Na3Y2USe6 [C2/m, #12] by r²SCAN+rVV10 => sizes of spin moments (with spin-orbit coupling, U) 2.54 μB, net spin moment (with spin-orbit coupling) 2.88 μB per formula unit